Computed values

| crystal | space group | case | functional | net atomic charge of K from Bader analysis, defect charge state +1 [e] |
|---|---|---|---|---|
| hafnium zirconate | Cmmm | K_i defect | r2SCAN | 0.70 |
| CdI2-type hafnium(IV) sulfide | - | K_i defect | r²SCAN+rVV10 | 0.76 |